Calculations on CH3OH on O-precovered Rh(111) (11.9 O/nm²) (surface cell area 1.01 nm²) with rev-vdW-DF2 yield a shortest bond from adsorbate O to surface Rh of 2.22 Å, a longest C-H bond length within the adsorbate of 1.10 Å, a C-O bond length within the adsorbate of 1.45 Å and a O-H bond length within the adsorbate of 0.98 Å.